First-principles data

| Compound | System | Theory | Remark | min. d(I–Hf), adsorbate I to surface Hf [angstrom] | min. d(Ti–F), adsorbate Ti to surface F [angstrom] | Largest I-Ti bond length change, adsorbed minus free molecule [angstrom] |
|---|---|---|---|---|---|---|
| TiI4 adsorbed at the fluorinated (-111) face of monoclinic HfO2, 18.3 F per square nanometre | coverage 0.76 per nm², intact | r²SCAN+rVV10 | the surface is metastable, as it has a lower form; a bond of the surface opens | 2.94 | 2.04 | 0.283 |